We ran r²SCAN on an O atom (bonded to 1 In, 1 Ga and 2 Zn; to 2 In, 1 Ga and 1 Zn without the defect; 2.98 Å from the defect) at interstitial H (charge -1; as H on metal; nearest metals Zn at 1.6 Å, In at 2.0 Å, Zn at 2.5 Å, Zn at 2.5 Å and Ga at 3.0 Å) in amorphous InGaZnO4 (remark: such values missed their lab check; a learned potential made the glass; usually not the lowest form at this charge) and found that its quadrupole coupling C_Q of ¹⁷O is -2.36 MHz and its field-gradient asymmetry η is 0.63.
We ran r²SCAN on an O atom (bonded to 3 Ga; 2.92 Å from the defect) at interstitial H (charge -1; as H on metal; nearest metals Ga at 1.5 Å, Ga at 2.3 Å, Ga at 3.0 Å, Ga at 3.4 Å and Ga at 3.5 Å) in amorphous Ga2O3 (remark: such values missed their lab check; a learned potential made the glass; usually not the lowest form at this charge; includes a lasting rearrangement of the glass) and found that its quadrupole coupling C_Q of ¹⁷O is 4.04 MHz and its field-gradient asymmetry η is 0.41.
We ran HSE06 on r2SCAN geometries on an O atom (bonded to 3 Ga; 2.73 Å from the defect) at an O vacancy holding one H (charge -1; as H on metal; the missing O was bonded to 1 In and 2 Ga; nearest metals Ga at 1.9 Å, Ga at 2.0 Å, In at 2.2 Å, In at 3.1 Å and Ga at 3.2 Å) in amorphous oxide of In and Ga in the atomic ratio 1:1 (remark: such values missed their lab check; a learned potential made the glass; it may ionize in a larger cell; metals trap two of the electrons, and in HSE06 such forms are almost never as stable as charge +1) and found that its quadrupole coupling C_Q of ¹⁷O is 4.60 MHz.
We ran HSE06 on r2SCAN geometries on an O atom (bonded to 3 In and 1 Zn; 2.73 Å from the defect) at an O vacancy holding one H (charge -1; as H on metal; the missing O was bonded to 2 In and 1 Ga; nearest metals In at 1.9 Å, In at 2.1 Å, Ga at 2.9 Å, In at 3.1 Å and Ga at 3.2 Å) in amorphous multicomponent oxide with In, Ga and Zn cations in a mole ratio of 4:2:3 (remark: such values missed their lab check; a learned potential made the glass; it may ionize in a larger cell; metals trap two of the electrons, and in HSE06 such forms are almost never as stable as charge +1; includes a lasting rearrangement of the glass; the sign means little, as η is near 1) and found that its quadrupole coupling C_Q of ¹⁷O is -2.41 MHz.
When an O atom (bonded to 1 In and 2 Ga; 3.96 Å from the defect) at an O vacancy holding one H (charge -1; as H on metal; the missing O was bonded to 4 In; nearest metals In at 2.0 Å, In at 2.1 Å, In at 2.2 Å, In at 2.8 Å and Ga at 3.3 Å) in amorphous oxide of In and Ga in the atomic ratio 1:2 is calculated with LAK on r2SCAN geometries (remark: such values missed their lab check; a learned potential made the glass; metals trap two of the electrons, and in HSE06 such forms are almost never as stable as charge +1), the quadrupole coupling C_Q of ¹⁷O is 5.42 MHz.
When an O atom (bonded to 4 In; 3.86 Å from the defect) at an O vacancy holding two H (charge 0; as two H on metals; the missing O was bonded to 4 In; nearest metals In at 1.8 Å, In at 2.4 Å, In at 2.5 Å, In at 3.1 Å and In at 3.7 Å) in amorphous In2O3 is calculated with LAK on r2SCAN geometries (remark: such values missed their lab check; a learned potential made the glass), the quadrupole coupling C_Q of ¹⁷O is -1.11 MHz.
When an O atom (bonded to 2 In and 2 Zn; 2.55 Å from the defect) at an O vacancy holding one H (charge -1; as H on metal; the missing O was bonded to 3 In and 1 Zn; nearest metals Zn at 1.7 Å, In at 2.1 Å, In at 2.4 Å, In at 2.5 Å and In at 3.5 Å) in amorphous multicomponent oxide with In, Ga and Zn cations in a mole ratio of 3:1:2 is calculated with LAK on r2SCAN geometries (remark: such values missed their lab check; a learned potential made the glass; it may ionize in a larger cell; metals trap two of the electrons, and in HSE06 such forms are almost never as stable as charge +1), the quadrupole coupling C_Q of ¹⁷O is 3.35 MHz.
We ran HSE06 on r2SCAN geometries on an O atom (bonded to 1 In and 2 Ga; 3.10 Å from the defect) at an O vacancy holding one H (charge +1; as H on metal; the missing O was bonded to 1 In and 2 Ga; nearest metals Ga at 1.9 Å, Ga at 1.9 Å, In at 2.7 Å, Zn at 3.4 Å and In at 3.5 Å) in amorphous multicomponent oxide with In, Ga and Zn cations in a mole ratio of 1:3:2 (remark: such values missed their lab check; a learned potential made the glass) and found that its quadrupole coupling C_Q of ¹⁷O is 6.34 MHz.
We ran HSE06 on r2SCAN geometries on an O atom (bonded to 1 In and 2 Zn; 3.69 Å from the defect) at interstitial H (charge -1; as a hydroxyl; nearest metals Zn at 2.4 Å, Zn at 2.4 Å, Ga at 3.1 Å, In at 3.4 Å and Ga at 3.4 Å) in amorphous In-Ga-Zn oxide (In:Ga:Zn = 1:1:4) (remark: such values missed their lab check; a learned potential made the glass; metals trap two of the electrons, and in HSE06 such forms are almost never as stable as charge +1) and found that its quadrupole coupling C_Q of ¹⁷O is 4.97 MHz.
We ran HSE06 on r2SCAN geometries on an O atom (bonded to 3 In and 1 Ga; to 2 In and 1 Ga without the defect; 2.70 Å from the defect) at an O vacancy (charge 0; the missing O was bonded to 3 In and 1 Ga; nearest metals In at 1.5 Å, In at 1.9 Å, Ga at 2.4 Å, In at 2.8 Å and Zn at 3.2 Å) in amorphous multicomponent oxide with In, Ga and Zn cations in a mole ratio of 2:1:1 (remark: such values missed their lab check; a learned potential made the glass; includes a lasting rearrangement of the glass) and found that its quadrupole coupling C_Q of ¹⁷O is 2.72 MHz.
When an O atom (bonded to 2 In and 1 Zn; 3.21 Å from the defect) at an O vacancy (charge +2; the missing O was bonded to 3 In; nearest metals In at 2.6 Å, In at 2.6 Å, In at 2.7 Å, In at 3.1 Å and In at 3.5 Å) in amorphous multicomponent oxide with In, Ga and Zn cations in a mole ratio of 3:1:1 is calculated with HSE06 on r2SCAN geometries (remark: such values missed their lab check; a learned potential made the glass), the quadrupole coupling C_Q of ¹⁷O is 4.48 MHz.
When an O atom (bonded to 3 In; 1.68 Å from the defect) at interstitial H (charge +1; as a hydroxyl; nearest metals Ga at 2.3 Å, In at 2.6 Å, In at 2.8 Å, In at 3.0 Å and In at 3.0 Å) in amorphous In-Ga oxide (In:Ga = 3:1) is calculated with LAK on r2SCAN geometries (remark: such values missed their lab check; a learned potential made the glass), the quadrupole coupling C_Q of ¹⁷O is 2.60 MHz.
When an O atom (bonded to 3 In and 1 Zn; 3.59 Å from the defect) at an O vacancy holding one H (charge +1; as H on metal; the missing O was bonded to 3 In and 1 Zn; nearest metals Zn at 2.2 Å, In at 2.2 Å, In at 2.3 Å, In at 2.3 Å and Zn at 3.4 Å) in amorphous In-Zn oxide (In:Zn = 2:1) is calculated with HSE06 on r2SCAN geometries (remark: such values missed their lab check; a learned potential made the glass), the quadrupole coupling C_Q of ¹⁷O is 3.51 MHz.
When an O atom (of a hydroxyl; neighbours Zn at 1.98 Å (which has 4 O), Zn at 2.05 Å (4 O), Zn at 2.21 Å (4 O); H at 0.969 Å; 0.97 Å from the defect) at interstitial H (charge +1; as a hydroxyl; nearest metals Zn at 2.4 Å, Zn at 2.4 Å, Zn at 2.5 Å, Zn at 2.9 Å and Zn at 2.9 Å) in amorphous In-Zn oxide (In:Zn = 1:3) is calculated with HSE06 on r2SCAN geometries (remark: such values missed their lab check; a learned potential made the glass), the quadrupole coupling C_Q of ¹⁷O is -6.03 MHz and the field-gradient asymmetry η is 0.67.
We ran r²SCAN on an O atom (bonded to 3 In; to 3 In and 1 Zn without the defect; 2.76 Å from the defect) at an O vacancy holding two H (charge 0; as two H on metals; the missing O was bonded to 1 In and 2 Zn; nearest metals Zn at 2.2 Å, In at 2.2 Å, Zn at 2.4 Å, In at 2.9 Å and Zn at 3.2 Å) in amorphous multicomponent oxide with In, Ga and Zn cations in a mole ratio of 2:1:3 (remark: such values missed their lab check; a learned potential made the glass) and found that its quadrupole coupling C_Q of ¹⁷O is 5.29 MHz and its field-gradient asymmetry η is 0.12.
We ran HSE06 on r2SCAN geometries on an O atom (bonded to 1 Ga and 3 Zn; 3.34 Å from the defect) at interstitial H (charge +1; as a hydroxyl; nearest metals Zn at 2.2 Å, Zn at 2.4 Å, Zn at 2.5 Å, Ga at 2.5 Å and In at 2.7 Å) in amorphous multicomponent oxide with In, Ga and Zn cations in a mole ratio of 1:1:2 (remark: such values missed their lab check; a learned potential made the glass) and found that its quadrupole coupling C_Q of ¹⁷O is -0.87 MHz.
We ran LAK on r2SCAN geometries on an O atom (bonded to 2 In and 1 Ga; to 3 In and 1 Ga without the defect; 3.36 Å from the defect) at an O vacancy (charge +2; the missing O was bonded to 2 In and 2 Zn; nearest metals In at 2.2 Å, Zn at 2.2 Å, Zn at 2.2 Å, In at 2.3 Å and Zn at 3.6 Å) in amorphous multicomponent oxide with In, Ga and Zn cations in a mole ratio of 5:1:6 (remark: such values missed their lab check; a learned potential made the glass; includes a lasting rearrangement of the glass) and found that its quadrupole coupling C_Q of ¹⁷O is 2.65 MHz.
We ran HSE06 on r2SCAN geometries on an O atom (bonded to 1 In and 3 Zn; 3.20 Å from the defect) at interstitial H (charge +1; as a hydroxyl; nearest metals Ga at 2.4 Å, In at 2.4 Å, In at 2.7 Å, Zn at 2.8 Å and Zn at 3.0 Å) in amorphous multicomponent oxide with In, Ga and Zn cations in a mole ratio of 2:1:2 (remark: such values missed their lab check; a learned potential made the glass) and found that its quadrupole coupling C_Q of ¹⁷O is -2.41 MHz.
When an O atom (bonded to 2 In and 1 Ga; 3.77 Å from the defect) at an O vacancy holding one H (charge +1; as H on metal; the missing O was bonded to 2 In and 1 Ga; nearest metals Ga at 1.9 Å, In at 2.0 Å, In at 2.1 Å, Ga at 3.4 Å and In at 3.6 Å) in amorphous In-Ga oxide (In:Ga = 2:1) is calculated with HSE06 on r2SCAN geometries (remark: such values missed their lab check; a learned potential made the glass), the quadrupole coupling C_Q of ¹⁷O is 5.92 MHz.
We ran r²SCAN on an O atom (bonded to 1 Ga and 3 Zn; 3.69 Å from the defect) at an O vacancy holding one H (charge +1; as H on metal; the missing O was bonded to 1 Ga and 2 Zn; nearest metals Ga at 1.8 Å, Zn at 1.9 Å, Zn at 2.3 Å, Zn at 2.6 Å and Ga at 3.3 Å) in amorphous multicomponent oxide with In, Ga and Zn cations in a mole ratio of 1:3:6 (remark: such values missed their lab check; a learned potential made the glass; the sign means little, as η is near 1) and found that its quadrupole coupling C_Q of ¹⁷O is 1.94 MHz and its field-gradient asymmetry η is 0.93.
We ran HSE06 on r2SCAN geometries on an O atom (bonded to 3 Ga; 2.94 Å from the defect) at interstitial H (charge -1; as H on metal; nearest metals Ga at 1.6 Å, Ga at 2.1 Å, Ga at 3.0 Å, Ga at 3.1 Å and Zn at 3.3 Å) in amorphous Ga-Zn oxide (Ga:Zn = 5:1) (remark: such values missed their lab check; a learned potential made the glass; usually not the lowest form at this charge; includes a lasting rearrangement of the glass) and found that its quadrupole coupling C_Q of ¹⁷O is 5.87 MHz.
When an O atom (bonded to 2 Ga and 1 Zn; 2.57 Å from the defect) at an O vacancy holding one H (charge -1; as H on metal; the missing O was bonded to 2 Ga and 2 Zn; nearest metals Ga at 1.3 Å, Zn at 1.8 Å, Zn at 2.1 Å, Zn at 3.2 Å and Zn at 3.4 Å) in amorphous oxide of Ga and Zn in the atomic ratio 1:1 is calculated with r²SCAN (remark: such values missed their lab check; a learned potential made the glass; metals trap two of the electrons, and in HSE06 such forms are almost never as stable as charge +1), the quadrupole coupling C_Q of ¹⁷O is 4.35 MHz and the field-gradient asymmetry η is 0.47.
We ran HSE06 on r2SCAN geometries on an O atom (neighbours Ga at 1.85 Å (which has 4 O), Zn at 1.94 Å (4 O), Zn at 2.09 Å (4 O), Zn at 2.14 Å (2 O); 2.93 Å from the defect) at an O vacancy (charge 0; the missing O was bonded to 1 Ga and 2 Zn; nearest metals Zn at 1.3 Å, Ga at 1.8 Å, Zn at 2.8 Å, Ga at 3.0 Å and Zn at 3.1 Å) in amorphous oxide of Ga and Zn in the atomic ratio 2:1 (remark: such values missed their lab check; a learned potential made the glass; includes a lasting rearrangement of the glass) and found that its quadrupole coupling C_Q of ¹⁷O is -4.93 MHz and its field-gradient asymmetry η is 0.08.